Calculations on InSbSe2 [R-3m] with r2SCAN+rVV10 yield a quadrupole coupling size (Sb) of 22.8 MHz, a highest NQR line (Sb) of 6.84 MHz, a field gradient Vzz (Se) of 0.65 ×10²¹ V/m² and a field gradient's asymmetry (Se) of 0.00. With r2SCAN+U, we obtain for GdMn3V4O12 [R-3] a quadrupole coupling size (Mn) of 88.5 MHz and a highest NQR line (Mn) of 25.9 MHz. With r2SCAN meta-GGA, we obtain for Hf3PdPt2ZnIn2 [Amm2] a quadrupole coupling size (Zn) of 4.48 MHz, a highest NQR line (Zn) of 1.29 MHz, a field gradient Vzz (In) of 7.17 ×10²¹ V/m², a field gradient's asymmetry (In) of 0.61, a quadrupole coupling size (In) of 134 MHz and a highest NQR line (In) of 21.6 MHz. With r2SCAN meta-GGA, we obtain for Zn2GaO2N [Cmc21] a quadrupole coupling size (Ga) of 33.1 MHz, a highest NQR line (Ga) of 17.6 MHz, a field gradient Vzz (O) of 1.92 ×10²¹ V/m², a field gradient's asymmetry (O) of 0.15, a quadrupole coupling size (O) of 1.19 MHz and a highest NQR line (O) of 0.356 MHz. With r2SCAN meta-GGA, we obtain for ZrPd6Zn [P4/mmm] a quadrupole coupling size (Zn) of 2.38 MHz and a highest NQR line (Zn) of 0.715 MHz. With r2SCAN+rVV10, we obtain for Tl3Bi2MnSe6 [C2/m] a quadrupole coupling size (Mn) of 4.66 MHz and a highest NQR line (Mn) of 1.40 MHz. Calculations on FrPbI2Br [P4/mmm] with r2SCAN+rVV10 yield a quadrupole coupling size (I) of 510 MHz, a highest NQR line (I) of 153 MHz, a field gradient Vzz (Br) of 21.4 ×10²¹ V/m², a field gradient's asymmetry (Br) of 0.00, a quadrupole coupling size (Br) of 160 MHz and a highest NQR line (Br) of 79.8 MHz. With r2SCAN+rVV10, we obtain for C12H36Cl2P4W [I-42m] a quadrupole coupling size (Cl) of 21.6 MHz and a highest NQR line (Cl) of 10.8 MHz. With r2SCAN meta-GGA, we obtain for NaZnRhF6 [P-31c] a quadrupole coupling size (Zn) of 6.52 MHz, a highest NQR line (Zn) of 1.96 MHz, a field gradient Vzz (Rh) of -2.59 ×10²¹ V/m², a field gradient's asymmetry (Rh) of 0.00, a field gradient Vzz (F) of 12.6 ×10²¹ V/m² and a field gradient's asymmetry (F) of 0.75. Calculations on Cs2LiCaI5 [Cmc21] with r2SCAN+rVV10 yield a quadrupole coupling size (Ca) of 1.36 MHz and a highest NQR line (Ca) of 0.273 MHz. Calculations on Ba2GdRuO6 [Fm-3m] with r2SCAN meta-GGA yield a quadrupole coupling size (Gd) of 5.74 MHz, a highest NQR line (Gd) of 2.87 MHz, a field gradient Vzz (Ru) of 0.055 ×10²¹ V/m², a field gradient's asymmetry (Ru) of 0.00, a quadrupole coupling size (Ru) of 0.611 MHz and a highest NQR line (Ru) of 0.183 MHz. With r2SCAN meta-GGA, we obtain for Nd2NCl2F [Ibam] a quadrupole coupling size (Cl) of 1.72 MHz, a highest NQR line (Cl) of 0.876 MHz, a field gradient Vzz (F) of -1.34 ×10²¹ V/m² and a field gradient's asymmetry (F) of 0.97.